Computed values

With r²SCAN ΔSCF on r²SCAN+rVV10 geometries, we obtain for a surface Ru atom (bonded to 9 Ru, and to C and Ru of the adsorbate; 0.1 Å above the adsorbate-free surface's top heavy atom) beside intact adsorbed RuCp2 on bare Ru(0001) (coverage 0.99 per nm²) (remark: its lab check passed, but had no case like this; partly dissociated, with a bond stretched by over 18%) a core-level Ru 3d5/2 binding energy (from the Fermi level, calibrated to one measured line) of 279.84 eV, a core-level Ru 3d5/2 binding-energy shift (relative to the substrate's own line) of -0.16 eV, an initial-state part of the Ru 3d5/2 shift (relative to the substrate's own line) of -0.13 eV and a final-state (screening) part of the Ru 3d5/2 shift (relative to the substrate's own line) of -0.03 eV.
With r²SCAN ΔSCF, we obtain for an In atom (with a share of the trapped electrons; neighbours O at 2.21, 2.22, 2.23, 2.27 and 2.46 Å; nearest metal Ga at 3.02 Å; 5.73 Å from the defect) at an O vacancy holding one H (charge -1; as H on metal; the missing O was bonded to 2 In and 2 Zn; nearest metals Zn at 1.8 Å, Zn at 1.9 Å, In at 2.4 Å, In at 3.1 Å and Zn at 3.5 Å) in amorphous In-Ga-Zn oxide (In:Ga:Zn = 2:1:3) (remark: not checked against measurements; a learned potential made the glass; the structure isn't a minimum in HSE06; it may ionize in a larger cell; metals trap two of the electrons, and in HSE06 such forms are almost never as stable as charge +1; without the cell's charged background, about 0.2 eV higher per unit of positive charge) a core-level In 3d binding-energy shift (relative to its element's mean in the defect-free film) of -0.46 eV.
With DFT (r2SCAN), we obtain for a Ga atom (bonded to 4 O; 3.57 Å from the defect) at an O vacancy holding two H (charge +2; as one H on metal and a hydroxyl; the missing O was bonded to 2 Ga and 1 Zn; nearest metals Ga at 1.7 Å, Zn at 2.0 Å, Ga at 2.5 Å, Zn at 2.9 Å and Ga at 3.1 Å) in amorphous Ga-Zn-O with Ga:Zn = 2:1 (remark: not checked against measurements; a learned potential made the glass; includes a lasting rearrangement of the glass; without the cell's charged background, about 0.2 eV higher per unit of positive charge; with the core hole its sign may differ) an initial-state Ga 1s binding-energy shift (relative to its element's mean in the defect-free film) of 0.24 eV and an initial-state Ga 1s binding-energy shift (relative to the same atom without the defect) of 0.03 eV.
With DFT (r2SCAN), we obtain for a Zn atom (bonded to 4 O; 3.60 Å from the defect) at an O vacancy holding one H (charge +1; as H on metal; the missing O was bonded to 1 Ga and 2 Zn; nearest metals Ga at 1.8 Å, Zn at 1.9 Å, Zn at 2.4 Å, Zn at 3.3 Å and Zn at 3.6 Å) in amorphous Ga-Zn-O with Ga:Zn = 1:5 (remark: such values missed their lab check; a learned potential made the glass) a quadrupole coupling C_Q of ⁶⁷Zn of 16.7 MHz and a field-gradient asymmetry η of 0.19.
Calculations on the reaction P-O + CH3OH → P-OCH3 + H-O of one molecule with one P-O bond in borophosphosilicate glass with three B and two P to 14 Si (modelled as Si28B6P4O75) (at one 1.57 Å bond picked as typical, with the attacked P bonded to 4 O, and the leaving O to 1 P and 1 Si at an angle of 163° to the bond) with PBE0-D3(BJ) on r²SCAN+rVV10 geometries (remark: not checked against measurements; the glass is a bond-switching model) yield an energy of the molecule beside the bond before it reacts (relative to the free gas and the empty glass) of -0.56 eV.
With TASK, we obtain for Si on Hf's site near the interface of monoclinic HfO2(001) on amorphous SiO2 (3.9 Å into monoclinic HfO₂ from interface 1, site bonded to 7 O) (remark: one site in one model; includes a wider rearrangement of the stack; involves a charge at which the stack's own anions bond to each other; the same calculation in HSE06 missed its lab check) an effective correlation energy U (charge +1) of -0.13 eV.
Calculations on Re on Zn's site in wurtzite ZnO (P63mc) (net spin 1 μB at charge +4 and 2 μB at charge +3) with HISS (remark: an unsure charge correction) yield a mass-weighted displacement ΔQ between the charge states (+4/+3) of 3.11 amu^½ Å and a largest displacement of an atom between the charge states (+4/+3) of 0.22 Å.
With harmonic transition-state theory on rev-vdW-DF2, we obtain for the reaction Ru(Me-amd)(CO)2* → Ru(Me-amd)(CO)* + CO* on Al/Ru-terminated RuAl(110) (Me-amd: N,N'-dimethylacetamidinate) (remark: this method missed its lab check on barriers; an earlier saddle may be higher) a log10 of the forward rate constant in s⁻¹ (200 °C) of 8.6, a log10 of the forward rate constant in s⁻¹ (300 °C) of 9.1, a log10 of the forward rate constant in s⁻¹ (400 °C) of 9.5 and a log10 of the backward rate constant in s⁻¹ (300 °C, per site at unit coverages) of 7.9.
Calculations on the niobium–vacancy complex (Nb_Hf–V_O) in monoclinic hafnium(IV) oxide (charge 0, spin 1/2, on the O site with 4 Hf at a mean 2.20 Å, about C1 symmetry, nucleus: Hf with 7 O at 2.04 to 2.26 Å, 3.32 Å from the atom with the most spin) with r²SCAN on HSE06 geometries yield a net spin on the atom (in its Voronoi cell) of 0.002 electrons.
Calculations on the band of the less bonded S-H stretch of hydrogen-bonded SH2 bonded to Zn (2 modes per cell) at the reacting site before the step S-H* + MoO2Cl2 → S-MoO2Cl* + HCl on zinc-blende ZnS(110), with one H2S for each top Zn, a third of them split into SH and H (1.2 nm² cell) with DFT-PBEsol yield a mean length of the stretching bonds of 1.393 Å.
Calculations on the F-43m phase of GaSb with Be-for-Ga substitution at 6.25% of the Ga positions (doping level 1.1×10²¹ cm⁻³) (periodic impurity array (q = 0), undoped r2SCAN+rVV10 latt. params., w/o SOC) with HSE06 on r²SCAN geometries (remark: not checked against measurements) yield a shift of the valence band edge on doping (aligned at the host's cores) of 0.101 eV, a spectral weight kept by the valence band edge of 99 %, a share of the valence band edge on Be of 1.0 %, a shift of the conduction band edge on doping (aligned at the host's cores) of 0.148 eV, a spectral weight kept by the conduction band edge of 97 % and a share of the conduction band edge on Be of 1.3 %.
Calculations on a C atom (in a molecule with no bond to the surface; bonded to 2 H and 2 C; one of 5 alike) of intact adsorbed (1,5-cyclooctadiene)(ethylcyclopentadienyl)iridium on α-cristobalite SiO₂(101) surface with 4.9 single silanol groups per nm² (0.61 nm⁻² coverage) with r²SCAN+rVV10 yield a bond length C-H of 1.09 Å, a shortest bond length C-C of 1.52 Å, a longest bond length C-C of 1.53 Å and a height above the adsorbate-free surface's top heavy atom of 4.2 Å.